First-principles data

Q: What does HSE06 give for CoPtAl2 (P21)?
A: The density of states within about 0.4 eV of the Fermi level is 0.185 states/eV per atom, the spin polarisation near the Fermi level is -29.96 %, the largest spin moment on one atom is 1.530 μB and the energy of mixing from PtAl and CoAl in the P213 structure is -150.1 meV/atom.

Q: What does r2SCAN give for a Sb_P center in filled skutterudite YRu₄P₁₂ (1 out of 24) (remark: doubtful: the average over energy may be far from the value at the Fermi level itself, and can even change the other way)?
A: The density of states within about 0.4 eV of the Fermi level is 0.164 states/eV per atom.

Q: What does PBEsol give for Cl substituting for O (site 3 of 3) in Ag9Ge2O8I (C2/m) (1 in 16)?
A: The density of states within about 0.4 eV of the Fermi level is 0.087 states/eV per atom.

Q: What does HISS give for Ta₃W₄Mo (R3, no. 146)?
A: The density of states within about 0.4 eV of the Fermi level is 0.605 states/eV per atom.

Q: What does rMS-RPBEl give for Hf₂Mo₄CN₅ (C2, no. 5)?
A: The density of states within about 0.4 eV of the Fermi level is 0.357 states/eV per atom.

Task: estimate the r2SCAN+D3(BJ)-ATM result for a neutral O interstitial in Y7Rh3 (P63mc) (40-atom cell).
Answer: density of states within about 0.4 eV of the Fermi level 0.959 states/eV per atom

Q: What does SG4 give for RhNiSi2 (P4mm)?
A: The density of states within about 0.4 eV of the Fermi level is 0.394 states/eV per atom.

Q: What does GFN1-xTB (tight binding) give for a Cd_Nb center (site 3 of 3) in 4Ha-NbSe₂ (1 out of 12)?
A: The density of states within about 0.4 eV of the Fermi level is 1.066 states/eV per atom.

Q: What does HSE06 give for MoNiB₂ (Pnma, no. 62)?
A: The density of states within about 0.4 eV of the Fermi level is 0.194 states/eV per atom.

Q: What does r2SCAN give for a Ge_Sb center (site 2 of 3) in Ba₂PdCu₃Sb₄ (C222, no. 21) (1 out of 12)?
A: The density of states within about 0.4 eV of the Fermi level is 0.379 states/eV per atom.

Q: What does PBEsol give for an Au_Ag center (site 2 of 5) in Ag₅CuSn₂ (Fmm2, no. 42) (1 out of 20)?
A: The density of states within about 0.4 eV of the Fermi level is 0.270 states/eV per atom.

Q: What does r2SCAN give for Mg2Y (I41/amd)?
A: The density of states within about 0.4 eV of the Fermi level is 0.867 states/eV per atom.

Task: estimate the r2SCAN result for a Pb_Ge center in Sr₂Pt₃Al₄Ge (P4̄m2, no. 115) (1 out of 4).
Answer: density of states within about 0.4 eV of the Fermi level 0.459 states/eV per atom

Q: What does PBEsol give for Mg₂PdAu₈ (C2/m, no. 12)?
A: The density of states within about 0.4 eV of the Fermi level is 0.280 states/eV per atom.

Q: What does PBEsol give for La₄Ni₃CO₇ (Immm, no. 71) (pair in the far arrangement)?
A: The density of states within about 0.4 eV of the Fermi level is 0.432 states/eV per atom, the spin polarisation near the Fermi level is -4.22 % and the largest spin moment on one atom is 0.148 μB.

Q: What does r2SCAN give for a neutral In vacancy in MgLaZnIn2 (I-4m2) (25-atom cell)?
A: The density of states within about 0.4 eV of the Fermi level is 0.442 states/eV per atom.